DFT results

At the DFT-PBEsol level, RbAmO$_2$F$_2$ (space group #166) (+0.75% biaxial strain parallel to (11-20)) shows a largest spin moment on one atom of 3.398 μB, an energy relative to the unstrained cell of 0.442 meV/atom and a mean in-plane stress, positive in tension of 0.541 GPa.

According to Hartree-Fock, Zn$_2$Hg$_2$Se$_3$S (space group #6) has a computed smallest direct gap of 7.233 eV.

According to DFT (r2SCAN), MnRh$_2$WO$_8$ (space group #65) ((100) in-plane biaxial strain of -3.6%, no out-of-plane cell relaxation) has a computed band gap of 0.00 eV.

According to LAK, Ti$_4$In$_2$Sn$_5$Ge (space group #8) has a density of states within about 0.4 eV of the Fermi level of 0.440 states/eV per atom.